## Cd2Hg3Zn3S8 (space group #156)
optPBE-vdW results
remark: doubtful: the gap is so narrow that the bands may be inverted
m_e*: 0.06 m0

## AuAlS2 (space group #156)
DFT-r2SCAN results
ΔH_f: -0.69 eV/atom

## Sr2RuGa (space group R3m), +0.75% biaxial strain in the (0001) plane
PET-MAD-S 1.6 (machine-learned potential) results
cell volume per atom: 32.9 A^3/atom

## Fe4CoSn (space group #123)
PET-OMat-S (machine-learned potential) results
cell volume per atom: 12.8 A^3/atom

## CaSrGe (space group F-43m)
evGW0@r2SCAN results
computed band gap: 1.25 eV

## Pb4ZnS3Se2 (space group #160)
DFT-HSE06 results
computed minimum direct band gap: 1.237 eV

## LiScSnPbO6 (space group #146)
DFT-r2SCAN results
static ε_r: 15.7

## CdZn4O5 (space group R3m), +3% biaxial strain in the (0001) plane, other dimensions held
DFT-HSE06 results
average distance from each atom to its closest neighbor: 2.016 Å
shortest O–neighbor distance in the first coordination shell: 1.981 Å
largest O–ligand distance in the first coordination shell: 2.245 Å